| Crystal | Space group | Theory | Near-Fermi-level density of states (DOS, window half-width ≈ 0.2 eV) [states/eV per atom] |
|---|---|---|---|
| tetragonal nickel hafnium germanide (Ni2HfGe2) | I4/mmm, #139 | SCAN | 0.513 |